First-principles data

substitutional I on the Se site in freestanding 2H-WSe₂ monolayer by dielectric-dependent range-separated hybrid r2SCAN → q at E_F = E_VBM + E_g/2 1 e, most positive thermodynamically stable charge 1 e, lowest accessible stable charge state q -1 e